Within r2SCAN, an H atom (of a hydroxyl; nearest O at 0.989 and 1.81 Å; its O has Ga at 1.94 Å (which has 4 O), Zn at 2.19 Å (4 O), Zn at 2.21 Å (4 O)) at interstitial H (charge +1; as a hydroxyl; nearest metals Ga at 2.4 Å, Ga at 2.6 Å, Zn at 2.7 Å, Zn at 2.9 Å and In at 3.2 Å) in underdense amorphous InGaZnO4 of density 4.75 g/cm³ (remark: such values missed their lab check, which had only other elements; a learned potential made the glass) is found to have a nuclear quadrupole coupling constant C_Q of ²H of 0.225 MHz and a η (EFG) of 0.05.